We ran r²SCAN on a (110)-oriented surface of IrGe (iridium germanide) (Pnma) (d_slab = 6.0 Å) and found that its calculated band gap is 0.00 eV. Experiment gives bulk IrGe (B13, MnP type, Pnma) a band gap of 0 eV (a metal, no gap).
When a (001)-oriented surface of Nb4CrN5 (niobium chromium nitride) (I4/m) (d_slab = 8.6 Å) is calculated with r2SCAN+rVV10, the magnetic moment is 0.32 μB per atom.
We ran PET-MAD-S 1.6 (machine-learned potential) on BaCaMgMoO6 (F-43m) and found that its highest zone-centre vibration of the computed cell is 823.5 cm⁻¹.
When the (001) surface of MnNiGe (Pnma) (3.5 Å film) is calculated with HSE, the magnetic moment is 1.47 μB per atom.
When a neutral missing Nb atom in Zr-Nb compound Zr2Nb (P4/nmm) (24 atoms/cell) is calculated with HSE, the density of states within about 0.4 eV of the Fermi level is 1.095 states/eV per atom.
When a (010)-oriented surface of CoNiAs (cobalt nickel arsenide) (Pnma) (d_slab = 5.2 Å) is calculated with r2SCAN+rVV10, the work function is 4.71 eV.
When a (100)-oriented surface of Ti2RhSi2 (titanium rhodium silicide) (P4/mbm) (d_slab = 12.2 Å) is calculated with GGA-PBEsol, the surface energy is 2.47 J/m².
When As on the Te site (next to 1 Ti and 2 Zr) in a sheet of Zr3TiTe8 (zirconium titanium telluride) (sublattice concentration 1/24) is calculated with HSE, the work function is 5.27 eV.
We ran HSE on a neutral missing P atom (site 3 of 7) in Ga5Al2P7 (gallium aluminum phosphide) (R3m) (42 atoms/cell) and found that its calculated gap between filled and empty levels is 0.000 eV.
We ran r²SCAN on the (100) surface of Fe2Co5Ge (Pbam) (9.7 Å film) and found that its surface energy is 2.20 J/m².
We ran HSE on S on the Se site (next to 2 Sn and 1 V) in a sheet of VSnSe4 (vanadium tin selenide) (4.17% S substitution) (remark: doubtful: the cells may differ in a second way, such as a distortion that only some of them made, so their differences needn't come from the stated change) and found that its largest spin moment on one atom is 1.791 μB.
We ran r²SCAN on a neutral missing C atom (site 8 of 8) in W3Si5C8 (Pm) (supercell size: 64 atoms, reference: pure elements) and found that its formation energy is 1.22 eV.
We ran GGA-PBEsol on Lu on the In site in InGaZnO4 (indium gallium zinc oxide) (R3m) (sublattice concentration 1/4) and found that its lattice constant a is 3.332 Å, its lattice constant c is 25.64 Å, its mean distance from the doped site to its 6 nearest neighbours is 2.230 Å and its change in volume per atom is 0.630 %.
When Ti12C3ON2 (Cmm2) is calculated with HSE12s, the calculated band gap is 0.00 eV.
When As on the Ge site in GeSi7 (R-3m) (+0.8% equibiaxial strain in (0001) ∥ cubic {111}, replacing 1 in every 4) is calculated with GGA-PBEsol, the substitution energy is -0.27 eV.
When Hf2Mn3Ge (hafnium manganese germanide) (P63/mmc) is calculated with r²SCAN (remark: doubtful: the cell is unstable against strain in DFT), the elastic constant C44 is 87.19 GPa, the Poisson's ratio (Hill average) is -0.073, the longitudinal speed of sound in a polycrystal is 3.959 km/s, the transverse speed of sound in a polycrystal is 2.893 km/s and the elastic Debye temperature is 368.1 K.
We ran PET-MAD-S 1.6 (machine-learned potential) on the V-W-Rh compound VW3Rh8 (C2/m) and found that its volume is 14.2 Å³ per atom.
We ran rVV10 on a sheet of Mg2Al2S2Se3 (P-3m1) (thickness 1 layer) and found that its cleavage energy is 0.31 J/m².
We ran HSE on the (101) surface of Ti3Sb (I4/mcm) (11.6 Å film) (remark: doubtful: it includes the strain energy of another functional's geometry) and found that its surface energy is 1.56 J/m².
When Pt3PdTe8 (platinum palladium telluride) (C2/m) is calculated with SG4, the density of states within about 0.4 eV of the Fermi level is 0.414 states/eV per atom.
We ran r2SCAN+rVV10 on a neutral missing Mn atom in Cu2MnSiS4 (Pmn21) (supercell size: 32 atoms, reference: pure elements) and found that its formation energy is 2.63 eV.
We ran r²SCAN on C on the N site (site 1 of 4) in GaAl4BN6 (P3) (sublattice concentration 1/18) and found that its substitution energy is 4.93 eV.
We ran HSE on the Zr-Pt-Ni-Zn compound Zr3PtNi2Zn3 (P31m) and found that its density of states within about 0.4 eV of the Fermi level is 0.544 states/eV per atom.
When Fe on the Ca site in infinite-layer CaCuO2 (sublattice concentration 1/8) is calculated with GGA-PBEsol, the substitution energy is 4.90 eV.